Al3Ga4InAs8 in #160; r2SCAN; electron effective mass m*: 0.07 m_0
BiYLi2Te4 in #10; SCAN (remark: doubtful); electron effective mass m*: 0.26 m_0
CsKLiSb in R3m; PBEsol (remark: doubtful: the gap is so narrow that the bands may be inverted); electron effective mass m*: 0.12 m_0
Ga2In2AsSb2P in #6; HSE06 (remark: doubtful: the gap is so narrow that the bands may be inverted); electron effective mass m*: 0.04 m_0